formula; case; theory; result
the first transition state in the aqueous cleavage of the Si-N bond of Si(NH2)3-NH2 (a cluster model of silicon nitride) by H3PO4; "6 further explicit waters, etchant at 1 mol/L, associative path; at this point: Si-O forms and H transfer"; B3LYP-D4/C-PCM; "Si-N distance (bond to the leaving group) 1.879 Å; magnitude of the imaginary frequency 81 cm-1; Si-O distance (forming bond) 2.491 Å; angle between the forming bond and the bond to the leaving group 172 degrees"
the first transition state in the aqueous cleavage of the Si-N bond of SiF3-NHBH2 (a cluster model of SiBN) by HF; "3 further explicit waters, etchant at 1 mol/L, associative path; at this point: Si-F forms and 2 H transfers"; B3LYP-D4/C-PCM; "Si-N distance (bond to the leaving group) 1.698 Å; magnitude of the imaginary frequency 120 cm-1; Si-F distance (forming bond) 2.494 Å; angle between the forming bond and the bond to the leaving group 77 degrees"